Calculated properties

With DFT-HSE06, we obtain for HfTiZrNi4Si4 [#44] an E_f of -0.90 eV atom⁻¹.

With DFT-HSE06, we obtain for Hf5Ga [#65] (remark: doubtful: it includes the strain energy of another functional's geometry) an E_f of -0.10 eV atom⁻¹.

Calculations on CaOF [#12] with DFT-r2SCAN yield an E_f of -3.20 eV atom⁻¹.

With DFT-r2SCAN, we obtain for RbScTe2 [#194] an E_f of -1.48 eV atom⁻¹.

In experiments on MgCN2 (R-3m), the formation enthalpy is -61 kcal/mol (298 K). With DFT-r2SCAN, we obtain for magnesium cyanamide [#166] an E_f of -0.78 eV atom⁻¹.

With MACE-MPA-0 (machine-learned potential), we obtain for In4HfSn2O12 [#1] an E_f of -2.04 eV atom⁻¹.

With rev-vdW-DF2, we obtain for dehydroxylated pyrophyllite (Al2Si4O11) [#2] an E_f of -2.99 eV atom⁻¹.

Calculations on MgCu2SiS2TeSe [#8] with optPBE-vdW yield an E_f of -0.59 eV atom⁻¹.

With DFT (LDA), we obtain for orthorhombic NiGe [Pnma] (remark: doubtful: it includes the strain energy of another functional's geometry) an E_f of -0.37 eV atom⁻¹.

Calculations on Hf5ZrN4O6 [#8] with DFT-PBEsol yield an E_f of -2.75 eV atom⁻¹.

With r2SCAN+SOC, we obtain for Ga3AlN2P2 [#160] (remark: doubtful: it includes the strain energy of another functional's geometry) an E_f of -0.39 eV atom⁻¹.

With DFT-PBEsol, we obtain for IrAl3 [#136] an E_f of -0.54 eV atom⁻¹.

Calculations on a sheet of Hf2PSe2 [R-3m] (1 layer) with DFT (LDA) yield an E_f of -1.36 eV atom⁻¹.

With DFT-HSE06, we obtain for AlB3PSbAs2 [Cm] (remark: doubtful: it includes the strain energy of another functional's geometry) an E_f of 0.07 eV atom⁻¹.

Calculations on Mn3Au4 [#139] with DFT-PBEsol (remark: not the ground state) yield an E_f of 0.06 eV atom⁻¹.

Calculations on Cd2SnGeAs4 [#121] with DFT-r2SCAN yield an E_f of -0.14 eV atom⁻¹.

With DFT-r2SCAN, we obtain for SrPdIn2Ga2 [#36] an E_f of -0.49 eV atom⁻¹.

With DFT-PBEsol, we obtain for ScAsTe [Pnma] an E_f of -1.05 eV atom⁻¹.

With rVV10, we obtain for a sheet of SnHgSe2 [R3m] (1 layer) an E_f of -0.06 eV atom⁻¹.

With LAK, we obtain for Ni6CuAgAl4 [I4/mmm] (remark: doubtful: it includes the strain energy of another functional's geometry) an E_f of -0.33 eV atom⁻¹.

With DFT-HSE06, we obtain for CaRhIrSn2 [#129] (remark: doubtful: it includes the strain energy of another functional's geometry) an E_f of -0.66 eV atom⁻¹.

With DFT-r2SCAN, we obtain for V6AlFeN2 [#38] an E_f of -0.63 eV atom⁻¹.

Calculations on CdAlInO4 [#74] with PBEsol+D3 (remark: doubtful: it includes the strain energy of another functional's geometry) yield an E_f of -2.04 eV atom⁻¹.

With r2SCAN+rVV10, we obtain for ZrSnTe10 [#38] an E_f of -0.23 eV atom⁻¹.